First-principles data

Compound; Symmetry; System; Method; Remark; Result
LiZrPtGa; F-43m; -; MACE-MPA-0 (machine-learned potential); -; "GH 60.30 GPa; E_Hill 159.7 GPa; elastic stiffness coefficient c11 194.1 GPa; elastic stiffness coefficient c12 130.4 GPa; elastic stiffness coefficient c44 92.33 GPa; isotropic Poisson ratio (VRH) 0.324"
Mg₂PbZnTe₄; Cm, monoclinic; -; PET-OMAD-S (machine-learned potential); -; "GH 9.12 GPa; E_Hill 24.36 GPa; isotropic Poisson ratio (VRH) 0.335; isotropic aggregate VP 2.625 km s⁻¹; vt (polycrystal) 1.307 km s⁻¹; Debye characteristic temperature from elastic data 137.1 K"
ZrPtGe; Pnma, orthorhombic; -; PET-MAD-S 1.6 (machine-learned potential); -; "GH 68.63 GPa; E_Hill 179.3 GPa; isotropic Poisson ratio (VRH) 0.306; isotropic aggregate VP 4.608 km s⁻¹; vt (polycrystal) 2.435 km s⁻¹; Debye characteristic temperature from elastic data 314.2 K"
Cu2HgSiSTe3; Cm; -; PBEsol; -; "GH 23.56 GPa; E_Hill 62.39 GPa; isotropic Poisson ratio (VRH) 0.324; isotropic aggregate VP 3.766 km s⁻¹; vt (polycrystal) 1.920 km s⁻¹; Debye characteristic temperature from elastic data 219.0 K"
Ce₂YMn₄Sn₄; Immm, orthorhombic; -; PET-OMat-S (machine-learned potential); -; "GH 34.39 GPa; E_Hill 86.03 GPa; isotropic Poisson ratio (VRH) 0.251; isotropic aggregate VP 3.785 km s⁻¹; vt (polycrystal) 2.183 km s⁻¹; Debye characteristic temperature from elastic data 256.5 K"
Pt₅Ti₂Al₇; Cmmm, orthorhombic; -; PET-OMat-S (machine-learned potential); -; "GH 53.69 GPa; E_Hill 144.8 GPa; isotropic Poisson ratio (VRH) 0.349; isotropic aggregate VP 4.817 km s⁻¹; vt (polycrystal) 2.321 km s⁻¹; Debye characteristic temperature from elastic data 315.0 K"
Zr4N4BrClI2; Ama2; -; PET-OMat-S+D3(BJ) (machine-learned potential); -; "GH 26.86 GPa; E_Hill 64.92 GPa; highest Γ-point phonon frequency of the simulation cell 751.8 cm⁻¹; total energy with respect to the Fmm2-ordered phase -0.337 meV/atom; isotropic Poisson ratio (VRH) 0.208"
VFeCoPt; Pmmm, orthorhombic; -; PET-OMat-S (machine-learned potential); -; "GH 118.2 GPa; E_Hill 280.9 GPa; isotropic Poisson ratio (VRH) 0.189; isotropic aggregate VP 5.087 km s⁻¹; vt (polycrystal) 3.151 km s⁻¹; Debye characteristic temperature from elastic data 444.7 K"
GaAsS4; I-4; -; PBEsol; -; "GH 13.66 GPa; E_Hill 33.39 GPa; elastic stiffness coefficient c11 36.67 GPa; elastic stiffness coefficient c12 0.14 GPa; elastic stiffness coefficient c13 22.00 GPa"
Mg₃FeO₄; Cmmm, orthorhombic; -; PET-OMat-S (machine-learned potential); not the ground state; "GH 85.35 GPa; E_Hill 213.2 GPa; highest Γ-point phonon frequency of the simulation cell 546.1 cm⁻¹; isotropic Poisson ratio (VRH) 0.249; isotropic aggregate VP 7.942 km s⁻¹; vt (polycrystal) 4.591 km s⁻¹"
Cs₃RbF₄; Im-3m, cubic; -; PET-MAD-S 1.6 (machine-learned potential); -; "GH 10.54 GPa; E_Hill 28.42 GPa; elastic stiffness coefficient c11 81.57 GPa; elastic stiffness coefficient c12 6.26 GPa; elastic stiffness coefficient c44 2.74 GPa; isotropic Poisson ratio (VRH) 0.349"
HfZrSnS₃Se₃; Cm, monoclinic; -; PET-OMAD-S+D3(BJ) (machine-learned potential); -; "GH 27.37 GPa; E_Hill 68.25 GPa; isotropic Poisson ratio (VRH) 0.247"
Ba2Cu2Cd2S5; C2/m; -; SevenNet-0 (machine-learned potential); -; "GH 17.08 GPa; E_Hill 44.59 GPa; isotropic Poisson ratio (VRH) 0.306; isotropic aggregate VP 3.489 km s⁻¹; vt (polycrystal) 1.846 km s⁻¹; Debye characteristic temperature from elastic data 213.8 K"
Co₄Ag₃; R-3m, rhombohedral; -; SevenNet-l3i5 (machine-learned potential); -; "GH 49.93 GPa; E_Hill 135.2 GPa; elastic stiffness coefficient c11 228.7 GPa; elastic stiffness coefficient c12 126.6 GPa; elastic stiffness coefficient c13 93.00 GPa; elastic stiffness coefficient c33 306.6 GPa"
Ba₂ScTaO₆; P4/mmm, tetragonal; -; MACE-MPA-0 (machine-learned potential); -; "GH 90.91 GPa; E_Hill 226.1 GPa; elastic stiffness coefficient c11 290.3 GPa; elastic stiffness coefficient c12 90.57 GPa; elastic stiffness coefficient c13 81.45 GPa; elastic stiffness coefficient c33 242.5 GPa"
Pd₆AuCu; P4/mmm, tetragonal; -; EAM (force field); -; "GH 45.27 GPa; E_Hill 125.3 GPa; elastic stiffness coefficient c11 214.8 GPa; elastic stiffness coefficient c12 163.5 GPa; elastic stiffness coefficient c13 164.5 GPa; elastic stiffness coefficient c33 213.2 GPa"
Mo₂Ru₃Co₃; Amm2, orthorhombic; -; PET-OMat-S (machine-learned potential); -; "GH 121.9 GPa; E_Hill 314.5 GPa; isotropic Poisson ratio (VRH) 0.290; isotropic aggregate VP 6.195 km s⁻¹; vt (polycrystal) 3.371 km s⁻¹; Debye characteristic temperature from elastic data 476.2 K"
SrGaP₂O₈; C2/m, monoclinic; -; MACE-MPA-0 (machine-learned potential); -; "GH 31.35 GPa; E_Hill 80.63 GPa; isotropic Poisson ratio (VRH) 0.286; isotropic aggregate VP 5.389 km s⁻¹; vt (polycrystal) 2.951 km s⁻¹; Debye characteristic temperature from elastic data 413.0 K"
NaLuTe₂; P-6m2, hexagonal; -; PET-OMAD-S (machine-learned potential); -; "GH 9.86 GPa; E_Hill 26.47 GPa; highest Γ-point phonon frequency of the simulation cell 172.0 cm⁻¹; total energy with respect to the P63/mmc-ordered phase 156.0 meV/atom; isotropic Poisson ratio (VRH) 0.342; isotropic aggregate VP 2.533 km s⁻¹"
D0a TaNi₃; -; -; EAM (force field); -; "GH 80.87 GPa; E_Hill 214.3 GPa; isotropic Poisson ratio (VRH) 0.325; isotropic aggregate VP 5.011 km s⁻¹; vt (polycrystal) 2.551 km s⁻¹; Debye characteristic temperature from elastic data 372.5 K"
Hf₂PtNiSi₂; R3m, rhombohedral; lattice fixed to that of Ti₂PtNiSi₂; PBEsol; -; "GH 95.82 GPa; E_Hill 256.4 GPa; elastic stiffness coefficient c11 386.4 GPa; elastic stiffness coefficient c12 205.4 GPa; elastic stiffness coefficient c13 194.8 GPa"
Sr₂MnWO₆; P2₁/c, monoclinic; -; CHGNet 0.3.0 (machine-learned potential); not the ground state; "GH 35.01 GPa; E_Hill 94.85 GPa; isotropic Poisson ratio (VRH) 0.355; isotropic aggregate VP 4.982 km s⁻¹; vt (polycrystal) 2.364 km s⁻¹; Debye characteristic temperature from elastic data 332.4 K"
CsRbCu₂SbP; P-3m1, trigonal; -; PET-OMat-S (machine-learned potential); -; "GH 6.82 GPa; E_Hill 19.05 GPa; elastic stiffness coefficient c11 59.00 GPa; elastic stiffness coefficient c12 55.50 GPa; elastic stiffness coefficient c13 8.64 GPa; elastic stiffness coefficient c33 40.67 GPa"
Sn₂GeSi; R3m, rhombohedral; -; PET-MAD-S 1.6 (machine-learned potential); -; "GH 25.68 GPa; E_Hill 66.26 GPa; elastic stiffness coefficient c11 88.84 GPa; elastic stiffness coefficient c12 35.02 GPa; elastic stiffness coefficient c13 31.46 GPa; elastic stiffness coefficient c33 100.7 GPa"
Cs2MnF4; I4/mmm; -; r2SCAN; -; "GH 15.69 GPa; E_Hill 41.36 GPa; largest local magnetic moment (spin contribution) 4.380 μ_B; isotropic Poisson ratio (VRH) 0.318; isotropic aggregate VP 3.502 km s⁻¹; vt (polycrystal) 1.810 km s⁻¹"
Cd3Hg4STe6; R3m; -; Stillinger-Weber (force field); -; "GH 18.05 GPa; E_Hill 47.75 GPa; elastic stiffness coefficient c11 71.03 GPa; elastic stiffness coefficient c12 32.74 GPa; elastic stiffness coefficient c13 30.67 GPa; elastic stiffness coefficient c33 74.59 GPa"
Mn4Fe3Ni; I4/mmm; -; MEAM (force field); -; "GH 63.61 GPa; E_Hill 167.8 GPa; elastic stiffness coefficient c11 271.2 GPa; elastic stiffness coefficient c12 57.58 GPa; elastic stiffness coefficient c13 134.5 GPa; elastic stiffness coefficient c33 195.3 GPa"
Zr₃MnAl₃Si₂; P-62m, hexagonal; -; SevenNet-l3i5 (machine-learned potential); -; "GH 49.24 GPa; E_Hill 130.2 GPa; elastic stiffness coefficient c11 171.8 GPa; elastic stiffness coefficient c12 85.27 GPa; elastic stiffness coefficient c13 103.4 GPa; elastic stiffness coefficient c33 175.0 GPa"
LiCa5Ag5Sn; Imm2; -; MACE-MPA-0 (machine-learned potential); -; "GH 14.93 GPa; E_Hill 38.89 GPa; isotropic Poisson ratio (VRH) 0.303; isotropic aggregate VP 3.307 km s⁻¹; vt (polycrystal) 1.759 km s⁻¹; Debye characteristic temperature from elastic data 200.6 K"
Pb₂CdNSb; P4/mmm, tetragonal; -; PET-OMat-S (machine-learned potential); -; "GH 29.30 GPa; E_Hill 75.68 GPa; elastic stiffness coefficient c11 107.8 GPa; elastic stiffness coefficient c12 45.36 GPa; elastic stiffness coefficient c13 27.19 GPa; elastic stiffness coefficient c33 128.7 GPa"
TiRu₄NiAl₂; R-3m, rhombohedral; -; SevenNet-l3i5 (machine-learned potential); -; "GH 60.66 GPa; E_Hill 167.5 GPa; elastic stiffness coefficient c11 313.2 GPa; elastic stiffness coefficient c12 192.2 GPa; elastic stiffness coefficient c13 190.3 GPa; elastic stiffness coefficient c33 329.1 GPa"
Sn4ZnTe5; I4; -; PET-OMAD-S (machine-learned potential); -; "GH 19.53 GPa; E_Hill 50.41 GPa; elastic stiffness coefficient c11 89.96 GPa; elastic stiffness coefficient c12 34.76 GPa; elastic stiffness coefficient c13 8.22 GPa; elastic stiffness coefficient c33 83.33 GPa"